First-principles data

LaSrPdAg (Amm2); GGA-PBEsol; Voigt-Reuss-Hill Poisson ratio ν_VRH: 0.302; polycrystalline longitudinal sound velocity: 3.089 km s⁻¹; transverse wave speed c_T in a polycrystalline solid: 1.645 km s⁻¹; elastic Debye temperature θ_D: 182.5 K
hexagonal PtCu2Sn2 (P-6m2); GGA-PBEsol; product of resistivity and electron mean free path in the ab plane: 14.98 10⁻¹⁶ Ω m²; bulk resistivity × MFP, c direction: 17.58 10⁻¹⁶ Ω m²; Voigt-Reuss-Hill Poisson ratio ν_VRH: 0.385; polycrystalline longitudinal sound velocity: 3.925 km s⁻¹; transverse wave speed c_T in a polycrystalline solid: 1.697 km s⁻¹; elastic Debye temperature θ_D: 217.7 K
triclinic CuAgZnSiSTe3 (P1), +0.8% biaxial strain parallel to (001); r²SCAN; computed minimum direct energy gap: 0.569 eV
Ba2Pb2P2O (I4/mmm); GGA-PBEsol; computed band gap: 0.00 eV
tetragonal Ni2CuIn (I4/mmm); r²SCAN; cell volume per atom: 12.9 A^3/atom
tetragonal CoPt2Fe2 (I4mm); r²SCAN; lowest q = 0 optical phonon frequency ν_opt (minus sign if imaginary): 75.35 cm-1
monoclinic TiSi3O8 (C2/m); HSE; computed band gap: 3.59 eV
rhombohedral Ge2Sn7C (R3m); r²SCAN; lowest q = 0 optical phonon frequency ν_opt (minus sign if imaginary): 29.57 cm-1
rhombohedral MgLa2SiO6 (R-3); LDA; computed band gap: 3.85 eV
Ca2S3O3 (C2); LDA; hole effective mass (harmonic mean over directions): 0.825 m₀
NaBiHf2O6 (R3), +1% uniaxial strain along [11-20]; GGA-PBEsol; computed minimum direct energy gap: 3.250 eV
Au3N (Pm-3m); HISS; bulk elastic modulus: 115 GPa
monoclinic Pt2InF8 (C2/m), +3% biaxial strain parallel to (010); LDA; computed band gap: 0.00 eV
SeO2 (P42/mbc), -3% biaxial strain in the (001) plane, other dimensions held; r2SCAN+D3(BJ); computed minimum direct energy gap: 4.218 eV
rhombohedral InGa2BSb4 (R3m); r²SCAN; lowest q = 0 optical phonon frequency ν_opt (minus sign if imaginary): 32.83 cm-1
cubic Ti3Te (Pm-3m); OFR2; cell volume per atom: 17.3 A^3/atom
orthorhombic ZrRhPtAu (Pmmm); HSE (remark: without LO-TO splitting); maximum zone-center phonon frequency (no LO-TO splitting): 191 cm-1
tetragonal BaInAu2Zn (I-4m2); HSE; electronic density of states near the Fermi level (within about 0.2 eV): 0.441 states/eV per atom
cuprite cuprous oxide, under 8 GPa; HSE; computed minimum direct energy gap: 2.140 eV [lab value: Cu2O (Pn-3m) at ambient pressure: band gap = 2.17 eV (300 K, direct)]
wurtzite cadmium sulfide, +2% uniaxial deformation along [0001], cell otherwise fixed; LC-ωPBE; computed band gap: 6.96 eV [lab value: unstrained CdS (wurtzite, P63mc): band gap = 2.42 eV (at Γ)]
trigonal In5GaP5As (P3m1), +1% biaxial strain parallel to (11-20); r²SCAN; lowest q = 0 optical phonon frequency ν_opt (minus sign if imaginary): 33.88 cm-1
tetragonal V2MoZn (P4/nmm); r²SCAN; electronic density of states near the Fermi level (within about 0.2 eV): 0.699 states/eV per atom; near-E_F spin polarization: 32.25 %; maximum atom-resolved spin moment: 1.374 Bohr magnetons
orthorhombic ordered In0.8Al0.2P0.8Sb0.2 (Imm2), -0.75% uniaxial strain parallel to [010]; HSE; cell volume per atom: 26.1 A^3/atom
CuGa3P2Te2 (P-4m2); r²SCAN; cell volume per atom: 23.6 A^3/atom
tetragonal copper(II) phosphide (Cu3P2) (P-4m2); HSEsol; cell volume per atom: 13.5 A^3/atom
BaSr2Sc4O9 (R-3m); SevenNet-0 (machine-learned potential) (remark: doubtful: the cell and its end members may not have kept one structure); E_mix (ref. Ba3Sc4O9 and Sr3Sc4O9, both R-3m): -8.997 meV atom⁻¹
monoclinic ordered Sc0.5In0.25Al0.25N (P2/m); mBJ; CBM effective mass: 0.65 m₀
rhombohedral Na3InCl6 (R-3); r²SCAN; average electronic part of the relative permittivity: 2.637; directionally averaged long-wavelength refractive index: 1.624; n_e − n_o: 0.037
Nb5Ag (Cmmm); r²SCAN; a-axis length: 4.687 Å; b lattice parameter: 13.54 Å; lattice parameter c: 3.374 Å; calculated density: 8.878 g/cm3; average nearest-neighbour interatomic distance: 2.797 Å; minimum first-shell distance around Nb: 2.775 Å
SiGeS4 (I41/a); r2SCAN+D3(BJ); lowest q = 0 optical phonon frequency ν_opt (minus sign if imaginary): 42.16 cm-1
monoclinic ordered Sn0.25Si0.5Ge0.25 (Cm); GFN1-xTB (tight binding); cell volume per atom: 24.8 A^3/atom
tetragonal CoNi2Ga (P4/mmm); r²SCAN; net magnetic moment μ: 0.55 μB/atom